Calculated properties

HSE06 hybrid DFT gives a Fe–As defect pair (Fe(Ga)–As(N)) in GaN (charge +1, spin 2, about C3v symmetry, nucleus: N with 4 Ga at 1.97 to 2.00 Å, 2.66 Å from the atom with the most spin) (remark: may be spin-contaminated) an atomic p spin population ρp (PAW sphere) of 0.016 electrons.
HSE06 hybrid DFT gives Ti replacing Ge in quartz-type GeO2 (charge +1, spin 1/2, about C1 symmetry, nucleus: O with 1 Ge at 1.76 Å and 1 Ti at 1.76 Å, 2.88 Å from the atom with the most spin) (remark: a lower, rearranged state exists) an atomic p spin population ρp (PAW sphere) of 0.025 electrons.
HSE06 hybrid DFT gives a Ti–Mg defect pair (Ti(Al)–Mg(Al)) in AlN (charge -1, spin 1/2, about Cs symmetry, nucleus: N with 3 Al at 1.87 Å and 1 Ti at 2.09 Å, 2.09 Å from the atom with the most spin) an atomic p spin population ρp (PAW sphere) of 0.002 electrons.
HSE06 hybrid DFT gives Sr replacing Ga in beta-Ga2O3 in C2/m, #12 (charge +1, spin 1, on the Ga site with 6 O at a mean 2.00 Å, about Cs symmetry, nucleus: O with 2 Ga at 1.89 to 2.07 Å and 1 Sr at 2.39 Å, with the most spin, mean of 2 alike) (remark: a lower, rearranged state exists) an atomic p spin population ρp (PAW sphere) of 0.517 electrons.
HSE06 hybrid DFT predicts that Hf on Al's site next to N on O's site in α-Al2O3 in R-3c (charge +1, spin 1/2, about C1 symmetry, nucleus: N with 3 Al at 1.91 to 2.06 Å and 1 Hf at 2.16 Å, part of the defect and with the most spin) has an atomic p spin population ρp (PAW sphere) of 0.523 electrons.
HSE06 hybrid DFT predicts that a vacancy–Hf defect pair (V(Y)–Hf(Y)) in cubic Y2O3 (charge -1, spin 1/2, on the Y site with 6 O at a mean 2.28 Å and the Y site with 6 O at a mean 2.28 Å, about C1 symmetry, nucleus: O with 3 Y at 2.28 to 2.40 Å, with the most spin) (remark: this charge is never the stable one) has an atomic p spin population ρp (PAW sphere) of 0.686 electrons.
HSE06 hybrid DFT predicts that a H–Ca defect pair (H(i)–Ca(Zr)) in m-ZrO2 (charge 0, spin 1/2, about C1 symmetry, nucleus: O with 2 Zr at 2.09 to 2.14 Å, 1 O at 2.30 Å and 1 Ca at 2.50 Å, with the most spin) (remark: this charge is never the stable one) has an atomic p spin population ρp (PAW sphere) of 0.542 electrons.
HSE06 hybrid DFT gives Fe replacing Hf in HfSiO4 in I4_1/amd, #141 (charge 0, spin 3, about C1 symmetry, nucleus: O with 1 Si at 1.62 Å, 1 Hf at 2.10 Å and 1 Fe at 2.12 Å, 2.12 Å from the atom with the most spin, mean of 2 alike) (remark: the ground state is unsure) an atomic p spin population ρp (PAW sphere) of 0.083 electrons.
HSE06 hybrid DFT gives a Sc–Al defect pair (Sc(Hf)–Al(Hf)) in HfZrO4 in Pc, #7 (polar orthorhombic phase, Hf and Zr in alternate (001) planes, charge -1, spin 1/2, about C1 symmetry, nucleus: O with 1 Al at 1.99 Å, 1 Hf at 2.05 Å and 1 Zr at 2.19 Å, 2.33 Å from the atom with the most spin) (remark: this charge is never the stable one) an atomic p spin population ρp (PAW sphere) of 0.161 electrons.
HSE06 hybrid DFT predicts that Sr on Hf's site next to interstitial Cu in monoclinic HfO2 in P21/c (charge 0, spin 1/2, about C1 symmetry, nucleus: O with 1 Cu at 1.91 Å, 2 Hf at 2.04 to 2.14 Å and 1 Sr at 2.36 Å, 1.91 Å from the atom with the most spin) has an atomic p spin population ρp (PAW sphere) of 0.075 electrons.
HSE06 hybrid DFT predicts that C on O's site next to Sn on In's site in bixbyite In2O3 in Ia-3 (charge 0, spin 1/2, on the In site with 6 O at a mean 2.18 Å, about C1 symmetry, nucleus: O with 4 In at 2.12 to 2.32 Å, 2.98 Å from the atom with the most spin) has an atomic p spin population ρp (PAW sphere) of 0.040 electrons.
HSE06 hybrid DFT gives Y replacing Zr in zircon (ZrSiO4) (charge 0, spin 1/2, about C1 symmetry, nucleus: O with 1 Si at 1.66 Å and 2 Zr at 2.13 to 2.83 Å, with the most spin) (remark: the defect's images may have set the spin's place) an atomic p spin population ρp (PAW sphere) of 0.476 electrons.
HSE06 hybrid DFT predicts that Cr replacing La in hexagonal La2O3 (charge -1, spin 2, about C1 symmetry, nucleus: O with 3 La at 2.27 to 2.34 Å, 3.29 Å from the atom with the most spin) has an atomic p spin population ρp (PAW sphere) of 0.005 electrons.
HSE06 hybrid DFT predicts that a N–Ga defect pair (N(As)–Ga(As)) in GaAs (charge 0, spin 1, about Cs symmetry, nucleus: N with 4 Ga at 2.04 to 2.06 Å, part of the defect, 3.96 Å from the atom with the most spin) (remark: the ground state is unsure) has an atomic p spin population ρp (PAW sphere) of -0.002 electrons.
HSE06 hybrid DFT gives Cr replacing Ti in rutile TiO2 in P4_2/mnm, #136 (charge +1, spin 1/2, about C1 symmetry, nucleus: O with 1 Cr at 1.62 Å and 2 Ti at 2.22 Å, 1.62 Å from the atom with the most spin) an atomic p spin population ρp (PAW sphere) of -0.120 electrons.
HSE06 hybrid DFT predicts that B on the N site in BN in F-43m, #216 (charge +3, spin 1/2, about C1 symmetry, nucleus: N with 4 B at 1.48 to 1.58 Å, 2.69 Å from the atom with the most spin) (remark: this charge is never the stable one) has an atomic p spin population ρp (PAW sphere) of 0.021 electrons.
HSE06 hybrid DFT gives S on O's site next to interstitial O in α-quartz SiO2 in P3221 (charge +1, spin 1/2, about C1 symmetry, nucleus: O with 2 Si at 1.62 Å, 3.07 Å from the atom with the most spin) an atomic p spin population ρp (PAW sphere) of 0.014 electrons.
HSE06 hybrid DFT gives Cr on Sn's site in rutile SnO2 in P42/mnm (charge -1, spin 3/2, about D2h symmetry, nucleus: O with 1 Cr at 2.02 Å and 2 Sn at 2.03 to 2.04 Å, 2.02 Å from the atom with the most spin, mean of 4 alike) an atomic p spin population ρp (PAW sphere) of -0.006 electrons.
HSE06 hybrid DFT predicts that Os on Ga's site in InGaZnO4 in P2/m (Ga and Zn ordered in rows, charge 0, spin 3/2, about Cs symmetry, nucleus: O with 2 Zn at 1.96 Å, 1 Ga at 2.00 Å and 1 Os at 2.22 Å, 2.22 Å from the atom with the most spin) has an atomic p spin population ρp (PAW sphere) of 0.116 electrons.
HSE06 hybrid DFT predicts that B on Mg's site next to F on O's site in MgO in Fm-3m (charge -1, spin 1/2, about Cs symmetry, nucleus: O with 1 B at 1.41 Å and 5 Mg at 2.01 to 2.42 Å, 1.41 Å from the atom with the most spin) has an atomic p spin population ρp (PAW sphere) of 0.058 electrons.
HSE06 hybrid DFT gives a N–C defect pair (N(C)–C(Si)) in 3C-SiC in F-43m, #216 (3C polytype, charge 0, spin 1/2, about C3v symmetry, nucleus: N with 3 Si at 1.77 Å, part of the defect, 2.72 Å from the atom with the most spin) an atomic p spin population ρp (PAW sphere) of 0.006 electrons.
HSE06 hybrid DFT gives an O–B defect pair (O(N)–B(Si)) in Si2N2O in Cmc2_1, #36 (charge -1, spin 1/2, about C1 symmetry, nucleus: N with 1 B at 1.54 Å and 2 Si at 1.70 to 1.71 Å, 1.54 Å from the atom with the most spin) (remark: this charge is never the stable one) an atomic p spin population ρp (PAW sphere) of 0.023 electrons.